Compound; System; Theory; Remark; Result
amorphous Ga-Zn mixed oxide with a molar Ga-to-Zn ratio of 1:2; "O atom (bonded to 1 Ga and 2 Zn; 1.60 Å from the defect) at interstitial H (charge +1; as a hydroxyl; nearest metals Zn at 2.2 Å, Ga at 2.5 Å, Zn at 2.5 Å, Zn at 2.9 Å and Ga at 3.0 Å)"; r2SCAN; "such values missed their lab check; a learned potential made the glass"; "quadrupole coupling C_Q of ¹⁷O 3.28 MHz; field-gradient asymmetry η 0.87"
amorphous In-Ga-Zn-O (In:Ga:Zn = 1:3:2); "O atom (bonded to 1 In, 1 Ga and 1 Zn; to 1 In, 1 Ga and 2 Zn without the defect; 2.48 Å from the defect) at an O vacancy (charge 0; the missing O was bonded to 2 In and 2 Zn; nearest metals Zn at 1.4 Å, In at 1.8 Å, Zn at 2.3 Å, In at 3.1 Å and Zn at 3.2 Å)"; HSE06 on r²SCAN geometries; "such values missed their lab check; a learned potential made the glass; the sign means little, as η is near 1"; quadrupole coupling C_Q of ¹⁷O -3.89 MHz
amorphous In-Ga-Zn-O (In:Ga:Zn = 1:3:6); "O atom (bonded to 1 Ga and 3 Zn; 3.21 Å from the defect) at an O vacancy (charge 0; the missing O was bonded to 1 Ga and 3 Zn; nearest metals Ga at 1.6 Å, Zn at 1.6 Å, Zn at 2.1 Å, Zn at 2.4 Å and Ga at 3.4 Å)"; LAK on r²SCAN geometries; "such values missed their lab check; a learned potential made the glass"; quadrupole coupling C_Q of ¹⁷O 2.56 MHz
amorphous In-Ga mixed oxide with a molar In-to-Ga ratio of 1:1; "O atom (bonded to 3 In and 1 Ga; 3.57 Å from the defect) at an O vacancy (charge 0; the missing O was bonded to 3 In and 1 Ga; nearest metals Ga at 1.6 Å, In at 2.1 Å, In at 2.6 Å, In at 2.6 Å and Ga at 3.6 Å)"; LAK on r²SCAN geometries; "such values missed their lab check; a learned potential made the glass"; quadrupole coupling C_Q of ¹⁷O -2.20 MHz